## rhombohedral AuBiSSe (No. 160)
PW91 results
ΔH_f: -0.13 eV atom⁻¹